DFT results

bismuth impurity at the CSL Σ9 (221)[1-10] symmetric tilt boundary in fcc gold, substituting for Au 4.0 Å from the boundary plane, one solute atom per 0.77 nm² / r2SCAN (remark: this method missed its lab check) / impurity segregation energy with respect to the substitutional position in bulk Au (negative = attractive): -0.16 eV
the gas-phase dissociation Ge(SiH3)⁻ → Ge + SiH3⁻ / ωB97M-V//ωB97X-D3(BJ) (remark: not checked against measurements; an atom's spin-orbit lowering may be too small) / dissociation energy at 0 K: 2.48 eV
solid W(C10H16Si)(CO)3 (C10H16Si has SMILES Cc1ccc([Si](C)(C)C)cc1), molecular crystal, space group P21/c, 4 formula units per primitive cell, hypothetical packing copied from the Cr analogue / r2SCAN-D4//rev-vdW-DF2 (remark: the same calculation in rev-vdW-DF2 missed its lab check on differences between like compounds) / static-lattice sublimation energy: 118.1 kJ mol⁻¹ / ΔH_subl at 298 K (est., static energy less 2RT): 113.2 kJ mol⁻¹ / static sublimation energy (D4 dispersion term only): 65.2 kJ mol⁻¹
pristine (100) surface of TiN, reaction [CH3S]* + Ru(tmm)(CO)3 → [CH3S]Ru(tmm)(CO)2* + CO (Ru(tmm)(CO)3 = tricarbonyl(trimethylenemethane)ruthenium) at a full inhibitor layer of methanethiol (bound by MeSH → CH3S* + ½ H2; 6.2 per nm²), less one molecule per cell,, 1.78 nm² cell / r2SCAN+rVV10 (remark: an unconfirmed saddle) / Ru–S distance between the reacting atoms in the transition state: 3.20 Å / Ru–C distance between the reacting atoms in the transition state: 2.71 Å
wurtzite ZnO (P63mc), Sb on Zn's site, charge +2, spin 1/2, about C3v symmetry, nucleus: O with 4 Zn at 1.97 to 2.05 Å, 3.11 Å from the atom with the most spin / PBEsol on HSE06 geometries (remark: this charge is never the stable one) / ¹⁷O Fermi contact term: -9.13 MHz / ¹⁷O axial hyperfine parameter b with A∥ = a + 2b: -2.92 MHz / oxygen-17 quadrupole coupling constant (QCC): 0.37 MHz / local spin population from Voronoi analysis: 0.020 electrons
Si–C bond cleavage in the SiC or SiCO cluster model Si(OH)3-CH2SiH3 by OH⁻ in aqueous solution, 2 further explicit waters, etchant at 1 mol/L, associative path / ωB97M-V/SMD//B3LYP-D4 (remark: this method missed its lab check; the change with temperature is unreliable) / effective activation Gibbs energy at 80 °C (maximum rise above the lowest preceding minimum, reactants included): 96.1 kJ mol⁻¹ / decadic logarithm of the Eyring–Polanyi rate per bond in s⁻¹ at 80 °C with etchant at 1 mol dm⁻³: -1.4
CF3COOH adsorbed on the bare (110) facet of W, coverage 0.88 per nm², intact / r2SCAN+rVV10 / closest bonding distance of adsorbate O to surface W: 2.13 Å / closest bonding distance of adsorbate C to surface W: 2.20 Å / largest C-O bond length change, adsorbed minus free molecule: 0.234 Å / largest Δd(C-C) on adsorption: -0.020 Å / largest C-F bond length change, adsorbed minus free molecule: 0.017 Å
gas-phase ion-pair formation e⁻ + GaCl2(NHtBu) → GaCl(NHtBu)⁺ + Cl⁻ + e⁻ / r2SCAN-D4//ωB97X-D3(BJ) (remark: not checked against measurements) / thermodynamic threshold (T = 0 K): 7.68 eV
clean molybdenum (110) surface, TaCl5 adsorbed on a full inhibitor layer of butanethiol (bound by BuSH → C4H9S* + ½ H2; 5.9 per nm²), less one molecule per cell,, 1.54 nm² cell, gas at 10 Pa / transition-state theory on optB88-vdW//r2SCAN+rVV10 (remark: not checked against measurements; its electronic state is in doubt; the adsorbed precursor is ionized, so this holds only at about one per cell; with estimated vibrations) / log10 of the equilibrium fractional coverage of the molecular (non-dissociated) precursor state at 400 °C, ignoring its reactions: -7.4
gaseous AlMe(iPr), name: isopropyl(methyl)aluminium / binary-encounter-Bethe (BEB) theory on Hartree-Fock orbitals with an ωB97M-V threshold (remark: not checked against measurements) / Maxwell-averaged electron ionisation rate coefficient ⟨σv⟩ at Te = 2 eV: 1.1e-15 m³/s / Maxwell-averaged electron ionisation rate coefficient ⟨σv⟩ at Te = 3 eV: 5.5e-15 m³/s / Maxwell-averaged electron ionisation rate coefficient ⟨σv⟩ at Te = 5 eV: 2.7e-14 m³/s / Maxwell-averaged electron ionisation rate coefficient ⟨σv⟩ at Te = 10 eV: 1.2e-13 m³/s
Al(NH2)2⁻ formation by electron attachment to gas-phase AlCl(NH2)2 with loss of a neutral chlorine atom / CCSD(T)//ωB97X-D3(BJ) (remark: not checked against measurements) / thermodynamic threshold (T = 0 K): 4.15 eV
neutral Li atom interacting with a neutral Cr atom in vacuum, lowest electronic state found, head-on collision, by centre-of-mass energy / scalar-relativistic MP2 (remark: not checked against measurements) / distance of closest approach r0 at E = 10 eV: 1.160 Å / distance of closest approach r0 at E = 30 eV: 0.876 Å / distance of closest approach r0 at E = 100 eV: 0.620 Å / distance of closest approach r0 at E = 300 eV: 0.4178 Å / distance of closest approach r0 at E = 1000 eV: 0.2572 Å / distance of closest approach r0 at E = 3000 eV: 0.1443 Å
Al(CH3)3 on a clean In0.5Ga0.5As(110) slab, coverage 0.69 per nm², intact / RPA@PBEsol//r2SCAN+rVV10 (remark: not checked against measurements; the alloy is an ordered stand-in; counts from the monomer, though the vapour can be largely dimers) / E_ads (negative for stable adsorption): -1.01 eV
amorphous In-Ga-Zn oxide (In:Ga:Zn = 1:1:4), Zn atom (bonded to 4 O; 3.83 Å from the defect) at an O vacancy holding two H (charge 0; as two H on metals; the missing O was bonded to 4 Zn; nearest metals Zn at 1.9 Å, Zn at 2.0 Å, Zn at 2.1 Å, Zn at 2.1 Å and Zn at 3.7 Å) / r2SCAN (remark: not checked against measurements; a learned potential made the glass; includes a lasting rearrangement of the glass; with the core hole its sign may differ) / initial-state Zn 1s binding energy relative to the average for zinc in the defect-free film: -0.12 eV / initial-state chemical shift of the Zn 1s XPS binding energy from the same atom's defect-free value: -0.23 eV
gas-phase reaction e + HfCl4(AsH3) → HfCl3(AsH3) + Cl⁺ + 2e / PBE0-D3(BJ)//ωB97X-D3(BJ) (remark: not checked against measurements) / thermodynamic threshold (T = 0 K): 18.03 eV
post-reactive complex for HfF4 + Al(CH3)3 → Hf(CH3)F3 + Al(CH3)2F (ligand exchange, gas phase), singlet / PW6B95-D3(BJ)//ωB97X-D3(BJ) (remark: not checked against measurements) / relative enthalpy ΔH at 298 K (isolated reactants taken as zero): -138.8 kJ mol⁻¹